First-principles data

| Compound | Theory | ΔE vs. initial structure [eV] |
|---|---|---|
| Si: the Si(001) surface with 1 Al, 2 O and 1 H added, structure f398f0 | PBEsol | -1.45 |